Simulation summary

According to r2SCAN, the (001) surface of MgSnN2 (Pna21) (remark: may be polar) has an E_surf of 2.2 J/m². At the r2SCAN level, the (001) surface of Sr3CaMn2FeO10 (I4mm) shows an E_surf of 0.7 J/m². At the r2SCAN+rVV10 level, a (20-1) slab of monoclinic Ga3AsTe2Se (Cm) shows an E_surf of 0.6 J/m². At the r2SCAN level, a (111) slab of tetragonal Sc-Mn-Pd compound ScMn2Pd9 (P4/mmm) shows an E_surf of 1.7 J/m². According to r2SCAN, a (114) slab of tetragonal Sc-Tc-Sn compound ScTcSn4 (I4/mcm) has an E_surf of 1.0 J/m². According to r2SCAN+rVV10, the (001) surface of Sb3AsS6 (Pmc21) has an E_surf of 0.2 J/m². According to r2SCAN+rVV10, a (20-3) slab of α-perfluoromethane (C2/c) has an E_surf of 0.1 J/m². According to r2SCAN, a (102) slab of tetragonal calcium palladium aluminum silicide (CaPdAlSi2) (I-4m2) has an E_surf of 1.2 J/m². At the r2SCAN level, a (001) slab of tetragonal Sn5SbTe4 (I4/mmm) shows an E_surf of 0.2 J/m². According to r2SCAN, a (211) slab of cubic Li-Mg-Pb compound LiMg3Pb2 (Pn-3m) has an E_surf of 0.5 J/m². At the r2SCAN level, a (100) slab of orthorhombic silver magnesium indium selenide (AgMg2InSe4) (Pmn2_1) shows an E_surf of 0.4 J/m². At the PBEsol level, a (11-20) slab of rhombohedral Cs-Na-Au compound Cs8NaAu6 (R-3) shows an E_surf of 0.2 J/m². At the r2SCAN level, the (0001) surface of SrRh6Si4 (P-6m2) shows an E_surf of 2.0 J/m². According to r2SCAN, the (11-1) surface of Hf3ZrO (Cm) has an E_surf of 2.1 J/m². At the PBEsol level, a (11-20) slab of hexagonal Sr-Ag-Cd compound SrAg4Cd (P-6m2) shows an E_surf of 0.9 J/m². According to r2SCAN, a (10-12) slab of hexagonal scandium tantalum nitride (Sc3TaN4) (P6_3/mmc) has an E_surf of 2.4 J/m².